formula	space group	system	theory	remark	result
clean GaP(110)	-	etch step *GaCl2 + Cl2(g) → *GaCl2-Cl + Cl (on 1 P), where Cl is shared with Ga (Cl2 splitting its Cl-Cl bond; once the site has reacted with 2 Cl2), lateral cell size: 1.25 nm²	RPBE//r²SCAN+rVV10	not checked against measurements; a barrierless path may exist; a higher saddle may lie on the way; a lower path may exist; the molecule first splits at other atoms; the saddle covers only a later part of the step	E_act (measured from the beginning of the reaction pathway) 0.31 eV; ETS (relative to separated reactants) -2.16 eV
cubic Co	Fm-3m	{100}-microfaceted close-packed step (A step) on the (111) surface, vicinal model: unreconstructed (335), single-height steps, terrace width = 7.8 Å	DFT (PBEsol)	the same calculation in r2SCAN+rVV10 missed its lab check	step energy per repeat unit along the edge 528 meV; step formation energy β per unit length 215.9 meV/Å
a single Hf adatom at a close-packed step of Rh(100)	-	-	transition-state theory on RPBE with PBEsol's prefactor	the same calculation in r2SCAN+rVV10 missed its lab check on barriers	intralayer hop rate per path on the terrace, 25 °C 0.00019 s⁻¹; intralayer hop rate per path on the terrace, 100 °C 0.31 s⁻¹; intralayer hop rate per path on the terrace, 250 °C 1400 s⁻¹; intralayer hop rate per path on the terrace, 400 °C 150000 s⁻¹
the reaction Cu(P(CH3)3)(acac)* → Cu(acac)* + P(CH3)3* on Al-terminated θ-CuAl2(001) precovered with 15.9 Al per nm²	-	1.83 nm² cell, acac: acetylacetonate	rev-vdW-DF2	this method missed its lab check on clean surfaces' barriers	apparent activation barrier, referenced to the gas-phase reactant -2.43 eV
Si-H bond of Si(SiH3)2(OH)-H, a model cluster for silicon, oxidized by aqueous H2O2 in the presence of HCl	-	stepwise oxidation by 1 molar preassociated etchant with 3 added explicit waters	LC-ωPBE-D3(BJ)/SMD//B3LYP-D4	this method missed its lab check	free energy of activation ΔG_act (25 °C, max. rise from reactants or any prior minimum) 118.7 kJ mol⁻¹; log₁₀(k_TST/s⁻¹) per bond (25 °C, [preassociated etchant] = 1 M) -8.0
amorphous Ga-Zn oxide (Ga:Zn = 2:1)	-	O atom (bonded to 2 Ga and 1 Zn; 3.09 Å from the defect) at an O vacancy (charge 0; the missing O was bonded to 3 Ga; nearest metals Ga at 1.4 Å, Ga at 1.9 Å, Ga at 2.7 Å, Zn at 3.2 Å and Ga at 3.5 Å)	r2SCAN meta-GGA	not checked against measurements; a learned potential made the glass; with the core hole its sign may differ	initial-state chemical shift of the O 1s binding energy from its mean in the defect-free film 0.11 eV; initial-state O 1s core-level binding energy shift relative to the same atom in the defect-free structure 0.01 eV
aqueous cleavage of the Ge-O bond of GeH(GeH3)2-OH (a cluster model of germanium) by acid hydrolysis with H3O⁺	-	3 additional explicit water molecules, 1 M etchant, associative mechanism	ωB97M-V/SMD//B3LYP-D4	this method missed its lab check; rough, as its top isn't a saddle	free energy of activation ΔG_act (25 °C, max. rise from reactants or any prior minimum) 25.2 kJ mol⁻¹; log10 of the Eyring rate constant per bond (s⁻¹) at 25 °C and 1 M etchant 8.4; log k2 (Eyring, per bond, k2 in M⁻¹ s⁻¹, 25 °C, infinite dilution) 8.4
outward migration of oxygen at Pd(111)	-	weakest-bound O_ads of 6 per cell (10.1 atoms nm⁻²), starting 2.15–4.3 Å below the surface and ending in the first 2.15 Å below it, both at minimum-energy sites, coadsorbates staying on the surface	r²SCAN+rVV10 + harmonic transition-state theory on rescaled rev-vdW-DF2 geometries and vibrations	not checked against measurements; the saddle leads to a state with another adatom moved	base-10 logarithm of the rate constant in s⁻¹ at 200 °C 6.1; base-10 logarithm of the rate constant in s⁻¹ at 300 °C 7.4; base-10 logarithm of the rate constant in s⁻¹ at 400 °C 8.2
H at an O vacancy site in amorphous In Ti oxide with In and Ti in the atomic ratio 5:1	-	-	r2SCAN meta-GGA	a learned potential made the glass; not checked against measurements; in r2SCAN it would probably ionise first at some sites	SD over sites of the lowest one-hop barrier from H on a metal to a hydroxyl, charge state +1 0.47 eV; spread (1σ) over sites in the smallest single-hop diffusion barrier of H among the cations, charge state +1 0.67 eV
Ru(EtCp)2 adsorbed on GaN(0001), with OH on three in four of the top Ga atoms and H2O on the rest	-	intact molecule, surface coverage 0.95 nm^-2	r²SCAN+rVV10	not checked against measurements; the slab has an unscreened polarization field; the surface is metastable, as it has a lower form	ΔE_ads (negative means binding) -0.85 eV
rhombohedrally stacked bilayer MoSi2N4 (AbBcBbA–BcCaCcB)	-	biaxially strained by -4%, stacking written from the bottom layer up, anion sites capitalized	HSE06 on r²SCAN+rVV10 geometries	not checked against measurements	calculated VBM–CBM gap 3.29 eV
Ga-site vacancy close to the HfO2/GaN(0001) interface	-	d = 1.6 Å from interface 2 into GaN, (000-1) N-face of GaN abutting HfO2, NN: 4 N	HSE06 hybrid DFT	one site in one model	net spin moment of the cell at charge -2 1 Bohr magnetons; shortest N···N separation across the vacancy, charge state -2 2.99 angstrom; Hirshfeld spin moment of the N atom carrying the most spin, charge state -2 0.67 Bohr magnetons
protonolysis reaction W(NH2)Cl4(g) + NH3(g) → W(NH2)2Cl3(g) + HCl(g)	-	-	ωB97M-V//ωB97X-D3(BJ)	this method missed its lab check on activation energies; strong spin-orbit coupling is left out	enthalpy of activation at 298 K (doublet pathway, from separated reactants) 20.2 kJ mol⁻¹
cubic Mo	Im-3m	random substitution of molybdenum by antimony, concentration of 12.0 per 100 host sites, no thermal vibrations, isotropic average	r²SCAN + Kubo-Greenwood on PBEsol geometries	-	residual resistivity ρ0 108 μΩ cm; specific residual resistivity of the defects ρ0/c 9.0 μΩ cm per % of sites
antipolar orthorhombic (Pbca) Hf0.5Zr0.5O2 with Sr on 3.12% of the cation sites and compensating vacancies on 1.56% of the O sites	-	clamped to the polar phase's (111) plane at +2% biaxial strain, in its own lowest orientation, one quasi-random Zr16Hf15SrO63 cell	HSE06 on r²SCAN+rVV10 geometries	not checked against measurements	energy above the polar Pca2_1 film -2.2 meV per formula unit
aluminum nitride AlN	-	Au-for-Al substitution (Au(Al)), charge -1, spin 1/2, about C3v symmetry, nucleus: Al with 4 N at 1.89 to 1.91 Å, 4.96 Å from the atom with the most spin	DD-PBE0 on HSE06 geometries	the isotropic part lacks core polarization	²⁷Al Fermi contact coupling A_iso 11.7 MHz; ²⁷Al dipolar hyperfine coupling b (A∥ = a_iso + 2b) 1.50 MHz